formula  space group  system  functional  theoretical bandgap [eV]
K₂CdGeS₄  I4̄2m  -  HSE06  3.73
HgZn2Te2Se  Cmc21  -  HSE06  1.42
Ag₂CdSnTeSe₃  Cm  -  r2SCAN+rVV10  0.07
YMoN₃  C2/c  -  HSE06  3.01
calcium tellurite  Pnma  -  HSE06  4.67
Ba3NF3  P21/m  -  HSE06  2.28
CuMg₂GaS₄  I4̄2m  -  r2SCAN  2.05
FePd15Se32  P-1  -  HSE06  0.59
SrMg₂Sb₂  P3̄m1  start: r²SCAN  GW (G0W0 from r2SCAN)  1.94
gallium monoxide  P6₃/mmc  no spin  HSE06  2.28
Ca₂₄Hf₃IrO₃₂  Pm3̄m  -  HSE06  1.96
Ge₂P₂Se₅  P3̄m1  -  HSE06+D3  0.53
Sc2SiP  Cmcm  -  HSE06  0.00
SrAg2In  Pnma  -  r2SCAN  0.00
MgIn₂  I4/mmm  -  r2SCAN  0.00
NbIn₃₁Sn₁₆S₁₆  P2  -  HSE06  0.00